Relaxed structures from a DFT study of the aqueous cleavage of the Si-O bond of Si(OH)3-OSO2OH (a cluster model of SiO2 in sulfuric acid) by H3PO4; 3 further explicit waters

They can include metastable forms and fragments. Learned potentials proposed many of the starting structures.

An intermediate (13 H, 14 O, 1 P, 1 S and 1 Si atoms, singlet), relaxed in B3LYP-D4 in a continuum of water:
30
pbc="F F F"
O -1.091 -0.859 2.799
S -1.38 -1.252 1.418
O -0.576 -2.413 0.996
O -2.786 -1.378 1.106
O -0.786 -0.05 0.599
Si -1.063 0.93 -0.766
O -1.823 -0.314 -1.702
O 0.194 0.999 -1.855
O -2.383 1.913 -0.784
O -0.141 2.242 0.278
P 0.749 2.046 1.492
O 1.293 3.482 1.81
O -0.037 1.633 2.782
O 1.954 1.127 1.264
O 2.06 -1.239 0.593
O 1.664 -1.303 -2.135
O -0.569 -2.496 -1.701
H 2.244 -1.425 -2.903
H -2.764 -0.455 -1.518
H 0.866 1.665 -1.647
H -2.304 2.73 -0.269
H -1.151 -1.621 -1.784
H 1.901 3.556 2.568
H -0.406 0.704 2.83
H 1.259 -1.748 0.838
H 2.08 -1.28 -0.393
H 1.93 0.079 0.972
H 1.239 -0.416 -2.222
H 0.371 -2.184 -1.95
H -0.545 -2.674 -0.718

An intermediate (13 H, 14 O, 1 P, 1 S and 1 Si atoms, singlet), relaxed in B3LYP-D4 in a continuum of water:
30
pbc="F F F"
O -2.061 -1.89 -0.588
S -2.247 -0.631 0.138
O -3.248 -0.719 1.188
O -2.425 0.515 -0.745
O -0.886 -0.404 0.916
Si 0.469 0.573 0.716
O 0.042 1.123 2.55
O 1.871 -0.057 1.319
O 0.315 2.121 0.199
O 0.82 0.045 -0.91
P 1.081 -1.141 -1.84
O 0.426 -2.429 -1.241
O 2.572 -1.448 -2.024
O 0.522 -0.822 -3.235
O -1.55 0.557 -3.341
O 3.927 -1.316 0.059
O -2.458 1.115 3.195
H 3.278 -0.817 0.616
H 0.506 1.876 2.954
H 1.986 -0.021 2.281
H 0.034 2.782 0.847
H -2.883 0.486 2.571
H -0.544 -2.328 -0.997
H 3.193 -1.415 -1.161
H -1.34 1.477 -3.57
H -1.9 0.586 -2.418
H -0.355 -0.225 -3.291
H 4.694 -0.729 -0.044
H -2.898 1.966 3.038
H -0.943 1.171 2.818
